Within r²SCAN+rVV10, NiAl(110) [Pm-3m] grown on AgAlTe2(110) [I-42d] (remark: this method failed a lab check: work of separation) is found to have an interfacial work of separation of 1.21 J/m^2.
Within r2SCAN, HfSi2 on Ge(110) is found to have an energy per unit interface area of 0.84 J/m^2.
Within r²SCAN+rVV10, TiSb2(112) [I4/mcm] grown on RbSmS2(10-14) [R-3m] is found to have a shortest distance across the interface of 2.41 Å and an interface dipole Δ of 1.10 eV.
YOF(0001) [R-3m] grown on ScAl3N4(010) [Cm] [wurtzite (11-20)] was studied in r²SCAN+rVV10, where its interfacial work of separation equals 0.90 J/m^2, its shortest distance across the interface equals 1.77 Å and its interface dipole Δ equals -0.88 eV.
Within r2SCAN, a film of YH2 on GaN(000-1) is found to have an energy per unit interface area of 0.37 J/m^2.
Si3N4(10-10) [P31c] grown on BN(110) [F-43m] was studied in r²SCAN+rVV10, where its interfacial work of separation equals 1.41 J/m^2, its shortest distance across the interface equals 1.49 Å and its interface dipole Δ equals 0.76 eV.
a crystalline Nb3Os gate electrode on ZrO2 was studied in r²SCAN with HSE06 band edges (remark: a learned potential made the glass; doubtful), where its p-type barrier height equals 4.019 eV.
Within a dielectric-dependent hybrid + spin-orbit coupling, KTaO3/Ba0.5Sr0.5TiO3 on NaTaO3(001) is found to have a valence band offset ΔE_v (positive if lower in Ba0.5Sr0.5TiO3) of -0.583 eV, a calculated bandgap of KTaO3 of 3.869 eV and a calculated bandgap of Ba0.5Sr0.5TiO3 of 3.300 eV.